Task: estimate the r²SCAN result for HoB₂ (P6/mmm, No. 191) (-2% biaxial strain in the (0001) plane) (remark: doubtful).
Answer: density of states N(E) averaged over approximately E_F ± 0.2 eV 0.335 states/eV per atom and spin polarization around the Fermi energy -8.24 %

Task: estimate the RPBE result for Ba₂BiNbO₆ (P4/mmm, No. 123).
Answer: density of states N(E) averaged over approximately E_F ± 0.2 eV 0.117 states/eV per atom

Q: What does WC give for Ti2CS (P63/mmc)?
A: The density of states N(E) averaged over approximately E_F ± 0.2 eV is 0.267 states/eV per atom.

Q: What does revPBE give for HfTiN₂ (P4/mmm, No. 123) (+2% biaxial strain in the (001) plane, other dimensions held)?
A: The density of states N(E) averaged over approximately E_F ± 0.2 eV is 0.458 states/eV per atom, the avg. Fermi velocity v_F is 6.749 10⁵ m/s and the ⟨σ_∥⟩ (tension positive) is 11.31 GPa.

Task: estimate the GGA-PBE result for delta-WC (on the lattice of WN).
Answer: density of states N(E) averaged over approximately E_F ± 0.2 eV 0.128 states/eV per atom

Q: What does DFT-LDA give for BiO₂ (P4₂/mnm, No. 136) (at 2 GPa)?
A: The density of states N(E) averaged over approximately E_F ± 0.2 eV is 0.365 states/eV per atom.

Q: What does GGA-PBEsol give for ZrHf₂NbN₄ (Cmmm, No. 65) (-1.2% uniaxial strain along [010])?
A: The density of states N(E) averaged over approximately E_F ± 0.2 eV is 0.359 states/eV per atom, the energy relative to the unstrained structure is 3.343 meV atom⁻¹ and the σ (uniaxial, tension positive) is -7.826 GPa.

Q: What does GGA-PBEsol give for ZrSi₃C₂Ge₂ (P3m1, No. 156) (remark: doubtful)?
A: The density of states N(E) averaged over approximately E_F ± 0.2 eV is 0.130 states/eV per atom.

Q: What does GGA-PBEsol give for W₂CoPt (Pmm2, No. 25)?
A: The density of states N(E) averaged over approximately E_F ± 0.2 eV is 0.568 states/eV per atom and the avg. Fermi velocity v_F is 4.460 10⁵ m/s.

Q: What does GGA-PBE give for TiCrSe₃ (R3c, No. 161)?
A: The density of states N(E) averaged over approximately E_F ± 0.2 eV is 0.657 states/eV per atom and the spin polarization around the Fermi energy is -23.92 %.

Q: What does GGA-PBEsol give for Pb₂GeSi₅ (Cm, No. 8) (remark: doubtful)?
A: The density of states N(E) averaged over approximately E_F ± 0.2 eV is 0.126 states/eV per atom.

Task: estimate the GGA-PBE result for NaMgNdHg (F4̄3m, No. 216) (-1% uniaxial strain along [001]) (remark: not the ground state).
Answer: density of states N(E) averaged over approximately E_F ± 0.2 eV 4.739 states/eV per atom, avg. Fermi velocity v_F 0.647 10⁵ m/s, spin polarization around the Fermi energy 79.20 % and maximum local spin moment 3.480 Bohr magnetons

Task: estimate the GGA-PBEsol result for Ca₂CdNiO₆ (P4/mmm, No. 123) (on the lattice of Ca2MnNiO6).
Answer: density of states N(E) averaged over approximately E_F ± 0.2 eV 0.650 states/eV per atom, spin polarization around the Fermi energy -54.21 % and maximum local spin moment 0.272 Bohr magnetons

Task: estimate the DFT-LDA result for SrCaRu2O6 (I-42m) (+3% biaxial strain in the (001) plane).
Answer: density of states N(E) averaged over approximately E_F ± 0.2 eV 0.774 states/eV per atom and maximum local spin moment 0.000 Bohr magnetons

Q: What does r²SCAN+rVV10 give for Nb₂VRe (P2/m, No. 10) (+2% uniaxial strain along [010], other dimensions held)?
A: The density of states N(E) averaged over approximately E_F ± 0.2 eV is 0.778 states/eV per atom and the avg. Fermi velocity v_F is 4.852 10⁵ m/s.

Task: estimate the DFT-LDA result for Ce₂SiGe (Pmn2₁, No. 31).
Answer: density of states N(E) averaged over approximately E_F ± 0.2 eV 2.929 states/eV per atom, spin polarization around the Fermi energy 36.77 % and maximum local spin moment 0.351 Bohr magnetons